Fe1 Pd1 Si2 Y1 (I4̄m2); SevenNet-l3i5 (machine-learned potential); lowest zone-center optical phonon frequency (negative if imaginary) 121.6 cm^-1
Al3 Ir2 La1 (Cmcm); PBEsol; lowest zone-center optical phonon frequency (negative if imaginary) 70.73 cm^-1
Cr1 Mo8 W2 (C2/m); MACE-MPA-0 (machine-learned potential); lowest zone-center optical phonon frequency (negative if imaginary) 113.3 cm^-1
TaPdZn2 (P4/mmm); SevenNet-0 (machine-learned potential) (remark: doubtful: it relaxed to a cell whose proportions differ from the given one's by over 8%); lowest zone-center optical phonon frequency (negative if imaginary) 82.57 cm^-1
La1 Sc5 Zn4 (P4/mmm); MACE-MPA-0 (machine-learned potential); lowest zone-center optical phonon frequency (negative if imaginary) 43.58 cm^-1
Al2 O7 Si2 (P2₁/c); PBEsol; lowest zone-center optical phonon frequency (negative if imaginary) 129.2 cm^-1
Fe6Co (R-3); MACE-MPA-0 (machine-learned potential); lowest zone-center optical phonon frequency (negative if imaginary) 144.7 cm^-1
Ag1 Au1 Ta1 (P4/nmm); EAM (force field); lowest zone-center optical phonon frequency (negative if imaginary) 38.70 cm^-1
ordered Hf₀.₅Zr₀.₅Ga (I4̄m2); PBEsol; lowest zone-center optical phonon frequency (negative if imaginary) 61.62 cm^-1
Al3 Ca3 Ge2 Zn1 (P6̄2m); MACE-MPA-0 (machine-learned potential); lowest zone-center optical phonon frequency (negative if imaginary) 93.20 cm^-1
Ge2 N1 Sc2 Ti2 (I4/mmm); PBEsol; lowest zone-center optical phonon frequency (negative if imaginary) 122.8 cm^-1
Al2 Cr1 Mn1 (P4mm); PET-OMat-S (machine-learned potential); lowest zone-center optical phonon frequency (negative if imaginary) 229.7 cm^-1
Ga1 Ru3 Ti2 (P4/mmm); PET-OMat-S (machine-learned potential); lowest zone-center optical phonon frequency (negative if imaginary) 106.5 cm^-1
Mg2HgZnS4 (I-42m); PBEsol; lowest zone-center optical phonon frequency (negative if imaginary) 49.87 cm^-1
Al1 H1 P1 Rb1 (P6₃mc); PET-OMat-S (machine-learned potential); lowest zone-center optical phonon frequency (negative if imaginary) 57.37 cm^-1
Al1 Sb2 Ti5 (I4/mcm); PBEsol; lowest zone-center optical phonon frequency (negative if imaginary) 79.98 cm^-1